First-principles data

compound & space group & system & functional & d$_{NN}$(Ir–O) at q = 0 [Å] & off-center displacement of Ir (charge state 0) [Å] \\
\hline
GaInZnO$_{4}$ & R3m, No. 160 & Ir dopant on an In site & DD-RSH-CAM & 2.08 & 0.00 \\